First-principles data

β-tin(II) selenide (Cmcm), biaxial ε∥ = -1.5%, (001) plane / M06-SX / theoretical bandgap energy 0.7 eV [experimental value: unstrained SnSe (Pnma): band gap = 0.9 eV (approximate)]
PrAgAl3 (I4mm), biaxial ε∥ = +1.5%, (100) plane / BEEF-vdW / net magnetic moment μ 0.5 μB/atom
MnCoPtAu6 (Cm) / PBEsol+DMFT / maximum dynamically screened moment of a d shell in the paramagnetic state 4.033 μB / max. instantaneous d moment 4.114 μB
Cr6O (P-31m) / PBEsol+DMFT / maximum dynamically screened moment of a d shell in the paramagnetic state 0.461 μB / max. instantaneous d moment 2.127 μB / quasiparticle mass enhancement factor m*/mb 1.538